With r²SCAN, we obtain for La3Mg3IrIn2 in P-62m a nearest neighbours (La–Ir) of 2.84 Å, a nearest neighbours (Mg–Mg) of 2.95 Å and a nearest neighbours (Mg–In) of 3.01 Å.

With r²SCAN+rVV10, we obtain for Np(IO3)4 in P42/n a site moments (Np) of 2.66 μB.

With HSE, we obtain for YCuF5 in C2/c a sizes of the largest moments within atomic spheres (Cu) of 0.83 μB.

Calculations on K3AgCo2Cl8 in P-3m1 with r²SCAN+U+rVV10 yield a hole mass (in the ab plane) of 2.0 m_e.

With r²SCAN, we obtain for Ca2Ni7AlP3 in I-4m2 a shear modulus of 61.7 GPa, a Young's modulus of 162 GPa, a Poisson ratio of 0.31, a density of 5.70 g/cm³, a hydrostatic bulk modulus of 141 GPa and a universal anisotropy index of 0.75.

Calculations on the 99Ru Mössbauer spectrum of La3RuGe2 in Pnma with r²SCAN yield an isomer shift against Ru metal (Ru) of -0.21 mm/s, a quadrupole coupling (Ru) of 1.35 mm/s, a field gradient Vzz (Ru) of 17.4 ×10²¹ V/m² and a field gradient's asymmetry (Ru) of 0.29.

Calculations on the 119Sn Mössbauer parameters of BaCo2Sn2 in C2/c with r²SCAN yield an isomer shift against CaSnO3 or SnO2 (Sn) of 1.91 mm/s, a quadrupole splitting (Sn) of -1.63 mm/s, a field gradient Vzz (Sn) of 18.2 ×10²¹ V/m² and a field gradient's asymmetry (Sn) of 0.71.

Calculations on Sc4InN3 in P63/mmc with r²SCAN yield a states at the Fermi level per eV per atom of its element (Sc 3d) of 0.37, a states at the Fermi level per eV per atom of its element (In 5s) of 0.045, a states at the Fermi level per eV per atom of its element (In 5p) of 0.25 and a states at the Fermi level per eV per atom of its element (N 2p) of 0.021.

Calculations on Pd5InSe in P4/mmm with r²SCAN yield a reflectance (450 nm) of 56 %, a reflectance (550 nm) of 57 %, a reflectance (633 nm) of 63 % and a reflectance (650 nm) of 64 %.

With HSE, we obtain for RbIn3Cr2O8(OH)6 in R-3m a calculated least direct gap of 4.11 eV and a calculated band gap with spin-orbit coupling of 4.08 eV.

With r²SCAN, we obtain for Y2ZnIn3 in Fmmm an electrons per atom (filled shells, In 5p) of 2.4 and a band centre from the Fermi level (filled shells, In 5p) of -2.75 eV.

Calculations on Ir2CrGe in I4/mmm with r²SCAN yield a reflectance (450 nm) of 61 %, a reflectance (550 nm) of 57 %, a reflectance (633 nm) of 58 % and a reflectance (650 nm) of 57 %.